Computed values

LuAlTa2O8 in Immm by GGA-PBEsol (remark: doubtful) => effective mass of electrons 0.95 mₑ
Pt2CoNiGa3Al3 in Pm by GGA-PBE => D(E) averaged from about 0.4 eV below to about 0.4 eV above E_F 0.344 states/eV per atom, mixing energy relative to Pt2Ni2Ga3Al3 and Pt2Co2Ga3Al3 in the Pm structure -4.807 meV atom⁻¹